| compound | space group | system | method | result | observed |
|---|---|---|---|---|---|
| LaOH | P4/nmm | N substituting for O, 1 in 8 | PBE | a-axis length 8.136 angstrom; lattice parameter c 5.705 angstrom; average distance from the impurity site to the 4 nearest atoms 2.468 angstrom; per-atom volume change ΔV/V<sub>0</sub> 0.663 % | - |
| Ni3In2S2 | R-3m | Al substituting for In (6-fold site), 1 in 8 | PBE | a-axis length 5.426 angstrom; lattice parameter c 13.47 angstrom; average distance from the impurity site to the 6 nearest atoms 2.615 angstrom; per-atom volume change ΔV/V<sub>0</sub> -1.712 % | - |
| zircon-type BNbO<sub>4</sub> | - | W<sub>Nb</sub> center, 1 in 6 | LDA | a-axis length 6.190 angstrom; lattice parameter c 5.427 angstrom; average distance from the impurity site to the 8 nearest atoms 2.037 angstrom; per-atom volume change ΔV/V<sub>0</sub> 0.128 % | - |
| wurtzite zinc oxide | P6<sub>3</sub>mc | - | PBEsol | a-axis length 3.230 angstrom; lattice parameter c 5.214 angstrom | a = 3.249, c = 5.207 Å (wurtzite, 300 K) |
| Hf<sub>2</sub>ZrS<sub>4</sub>Se<sub>2</sub> | C2/m | As<sub>Se</sub> center, 16.7% As | r2SCAN+D3(BJ) | a-axis length 13.42 angstrom; unit-cell edge length b 3.666 angstrom; lattice parameter c 8.697 angstrom; average distance from the impurity site to the 3 nearest atoms 2.661 angstrom; per-atom volume change ΔV/V<sub>0</sub> -1.453 % | - |
| Pt<sub>2</sub>Al<sub>3</sub> | P-3m1 | - | PBEsol | a-axis length 4.203 angstrom; lattice parameter c 5.187 angstrom | a = 4.209 Å (hexagonal) |
| ordered HfSSe<sub>0.5</sub>Te<sub>0.5</sub> | P3m1 | Sc<sub>Hf</sub> center (3-fold site), 12.5% Sc | r2SCAN+D3(BJ) | a-axis length 3.724 angstrom; lattice parameter c 12.52 angstrom; average distance from the impurity site to the 3 nearest atoms 2.538 angstrom; per-atom volume change ΔV/V<sub>0</sub> -0.053 % | - |
| strontium titanate (SrTiO<sub>3</sub>) | R3m | Bi<sub>Ti</sub> center, 1 in 7 | PBE | a-axis length 5.668 angstrom; lattice parameter c 6.988 angstrom; average distance from the impurity site to the 6 nearest atoms 2.184 angstrom; per-atom volume change ΔV/V<sub>0</sub> 5.324 % | - |